{"formula": "TaN", "sg": "P-6m2", "case": "WC-type structure, in compression along [0001], other stresses relaxed", "xc": "RPBE", "σ_true (compression positive) at compressive strain ε = 12% [GPa]": 121.1, "σ_true (compression positive) at compressive strain ε = 14% [GPa]": 148.6, "σ_true (compression positive) at compressive strain ε = 16% [GPa]": 178.3, "σ_true (compression positive) at compressive strain ε = 18% [GPa]": 210.3, "σ_true (compression positive) at compressive strain ε = 20% [GPa]": 245.7}
{"formula": "Ru(0001), with a quarter layer of O in hcp hollows (2×2)", "case": "band of the antisymmetric Ru-O stretch of O bonded to three Ru (8 modes per cell), 1.0 nm² cell", "xc": "r²SCAN+rVV10", "remark": "such values missed their lab check in r2SCAN+rVV10", "lower end of the band's harmonic frequency range [1/cm]": 407, "harmonic wavenumber of the highest mode in the band [1/cm]": 429}
{"formula": "third transition state in the aqueous cleavage of the B-N bond of B(OH)2-NHB(NH2)2 (a cluster model of boron nitride) by H3PO4", "case": "3 further explicit waters, etchant at 1 mol/L, associative path; at this point: B-N breaks", "xc": "ωB97M-V/SMD//B3LYP-D4", "Wiberg index of the scissile B–N bond to the leaving group": 0.30, "intrinsic atomic orbital (IAO) charge on the B center [e]": 0.89, "partial charge on the leaving nitrogen from intrinsic atomic orbital analysis [e]": -0.78}
{"formula": "third transition state in the aqueous cleavage of the Si-Si bond of Si(OH)3-SiH3 (a cluster model of silicon) by F⁻", "case": "6 further explicit waters, etchant at 1 mol/L, associative path; at this point: H transfer", "xc": "B3LYP-D4/C-PCM", "r(Si–Si_leaving) [Å]": 4.155, "modulus of the imaginary frequency ωi [1/cm]": 912}
{"formula": "gaseous Ge(OH)(dmamp)", "case": "name: (1-dimethylamino-2-methyl-2-propoxo)(hydroxo)germanium", "xc": "binary-encounter-Bethe (BEB) theory on Hartree-Fock orbitals with an ωB97M-V threshold", "remark": "not checked against measurements", "total cross section for ionization by electron impact at 70 eV [Å²]": 23.4, "total cross section for ionization by electron impact at 100 eV [Å²]": 23.1, "total cross section for ionization by electron impact at 200 eV [Å²]": 18.7, "total cross section for ionization by electron impact at 500 eV [Å²]": 11.1, "total cross section for ionization by electron impact at 1000 eV [Å²]": 6.76}
{"formula": "amorphous In-Ga-Zn oxide (In:Ga:Zn = 1:3:2)", "case": "O atom (bonded to 1 In and 2 Zn; 2.74 Å from the defect) at an O vacancy holding one H (charge -1; as H on metal; the missing O was bonded to 1 In and 2 Ga; nearest metals Ga at 1.5 Å, Ga at 1.7 Å, In at 2.7 Å, Zn at 3.1 Å and In at 3.5 Å)", "xc": "HSE06 on r²SCAN geometries", "remark": "such values missed their lab check; a learned potential made the glass; metals trap two of the electrons, and in HSE06 such forms are almost never as stable as charge +1", "electric quadrupole coupling constant C_Q of the O-17 nucleus [MHz]": 5.00}
{"formula": "gaseous Te(NMe2)", "case": "name: (dimethylamido)tellurium", "xc": "B2GP-PLYP-D3(BJ)//ωB97X-D3(BJ)", "remark": "not checked against measurements", "vertical IE [eV]": 7.38, "adiabatic IE [eV]": 7.41, "EA_vert [eV]": 1.08, "adiabatic electron affinity Eea [eV]": 1.54, "vertical detachment energy of the anion [eV]": 1.72}
{"formula": "B4 zinc oxide", "case": "substitutional S on the O site, charge state 0, defect concentration 1×10²⁰ cm⁻³, orientational average", "xc": "r²SCAN + T-matrix and Boltzmann transport", "remark": "this method missed its lab check", "200 K lattice thermal conductivity [W/(m·K)]": 61.9, "400 K lattice thermal conductivity [W/(m·K)]": 28.5, "600 K lattice thermal conductivity [W/(m·K)]": 17.9}
{"formula": "In-Ga-Zn oxide (amorphous, 1:2:1 metal atomic ratio)", "case": "O atom (bonded to 2 In and 2 Ga; 2.92 Å from the defect) at an O vacancy holding one H (charge -1; as H on metal; the missing O was bonded to 3 Ga; nearest metals Ga at 1.4 Å, Zn at 2.0 Å, Ga at 2.3 Å, Zn at 3.0 Å and Ga at 3.2 Å)", "xc": "r²SCAN", "remark": "not checked against measurements; a learned potential made the glass; metals trap two of the electrons, and in HSE06 such forms are almost never as stable as charge +1; without the cell's charged background, about 0.2 eV higher per unit of positive charge; with the core hole its sign may differ", "initial-state ΔBE(O 1s) vs. the O mean in the defect-free film [eV]": 0.33, "change in the atom's initial-state O 1s binding energy on introducing the defect [eV]": -0.27}
{"formula": "indium zinc oxide (amorphous, 2 In per 1 Zn)", "case": "O atom (bonded to 3 In and 1 Zn; to 4 In and 1 Zn without the defect; 3.99 Å from the defect) at an O vacancy (charge 0; the missing O was bonded to 3 In; nearest metals In at 1.7 Å, In at 1.8 Å, In at 2.8 Å, In at 3.3 Å and In at 3.7 Å)", "xc": "HSE06 on r²SCAN geometries", "remark": "such values missed their lab check; a learned potential made the glass", "electric quadrupole coupling constant C_Q of the O-17 nucleus [MHz]": 2.60}
{"formula": "O dangling bond (backed by three Hf) with added H near the interface of amorphous HfO2 on monolayer MoS2", "case": "at a depth of 2.0 Å in amorphous HfO2 from interface 1", "xc": "HISS", "remark": "one site in one model; shallow levels aren't counted; a lower structure may be missing", "lowest-energy charge state throughout the monolayer MoS2 gap [e]": 0.00}
{"formula": "amorphous TiO2 with 4.1 OH/nm²", "case": "reaction O-H* + MoO2Cl2 → O-MoO2Cl* + HCl at a full inhibitor layer of acetic acid (bound by AcOH + OH* → C2H3O2* + H2O; 4.1 per nm²), less one molecule per cell,, 10 Pa gas pressure, 1.46 nm² cell", "xc": "transition-state theory on optB88-vdW//r²SCAN+rVV10", "remark": "not checked against measurements; one patch of a glass that a learned potential made; with estimated vibrations", "log10 of the site-normalised net rate (s⁻¹) at 250 °C, parallel reactions not considered": 2.3, "log10 of the site-normalised net rate (s⁻¹) at 400 °C, parallel reactions not considered": 1.6, "log10 of the site-normalised net rate (s⁻¹) at 550 °C, parallel reactions not considered": 1.2}
{"formula": "bare (001) surface of the monoclinic polymorph of WO3", "case": "ordered monolayer of the amine C6H7N (R-NH2 → RNH2*, R = phenyl), molecular coverage 3.69 nm⁻², 2 per periodic cell", "xc": "r²SCAN+rVV10 on rev-vdW-DF2 geometries", "remark": "this kind of calculation missed its lab check; such changes were mostly too negative", "coating-induced vacuum level shift without band bending [eV]": -1.69}
{"formula": "the gas-phase dissociative electron attachment e⁻ + Mo(MeCp) → Mo + MeCp⁻", "xc": "CCSD(T)//ωB97X-D3(BJ)", "remark": "not checked against measurements", "thermochemical onset at 0 K [eV]": 0.62}
{"formula": "β-Si3N4(0001) with 6.0 F and 6.0 NH per nm²", "case": "band of the Si-F stretch of F bonded to Si (mixed with the motion of the slab's own bonds; 9 modes per cell), lateral cell size 1.5 nm²", "xc": "GGA-PBEsol", "mean bond length ⟨r⟩ of the stretching bonds [Å]": 1.608}
{"formula": "VN", "sg": "P-6m2", "case": "dissolved Co, rich limits set by the pure elements or spontaneous vacancies, ignoring other compounds", "xc": "optB86b-vdW on r²SCAN geometries", "remark": "the same calculation in r2SCAN missed its lab check; this route is in doubt", "activation energy for N-vacancy-mediated diffusion at equilibrium under V-rich conditions, referenced to the most stable site [eV]": 4.73, "N-rich equilibrium activation enthalpy of diffusion via V_N, with its most stable site as the zero of energy [eV]": 12.93}